DFT results

monoclinic Cr$_2$AlAs (#4), -1.5% (100) biaxial strain by PET-OMat-S (machine-learned potential) -> cell volume per atom 14 A^3/atom
tetragonal Sc$_3$In$_2$N$_5$ (#139) by r2SCAN -> elastic stiffness coefficient c$_{13}$ 129.1 GPa, elastic stiffness coefficient c$_{33}$ 329.2 GPa, elastic stiffness coefficient c$_{44}$ 146.7 GPa, ν$_H$ 0.229, isotropic aggregate V$_P$ 7.896 km s⁻¹, transverse sound velocity v$_t$ of the polycrystalline aggregate 4.681 km s⁻¹
hexagonal Ba$_3$ReH$_7$ (#194) by PBE0@PBE -> theoretical VBM–CBM gap 2.0 eV
Ge$_2$SSe, free-standing 2D crystal, under an in-plane biaxial strain of +1% by PBEsol -> mean distance to the closest neighbouring atom 2.437 Å, geometric thickness (center to center of the outermost atoms) 2.480 Å, smallest first-neighbour distance of germanium 2.362 Å, largest Ge–ligand distance in the first coordination shell 3.017 Å
orthorhombic BaCaZr$_2$O$_6$ (#65) by HSE06@PBE -> theoretical VBM–CBM gap 5.0 eV
Sr2TiSnO6 (P4/mmm), at 5 GPa by vdW-DF-cx -> cell volume per atom 12 A^3/atom
hexagonal TaWMo$_2$P$_4$ (#187) by SevenNet-l3i5 (machine-learned potential) -> lowest zone-center optical phonon frequency (negative if imaginary) -140.1 1/cm
zinc-blende CdS (F-43m), at 1 GPa by PBEsol (remark: doubtful) -> low-frequency dielectric constant 10 [measured: CdS (P63mc) at ambient pressure: static permittivity = 9.4]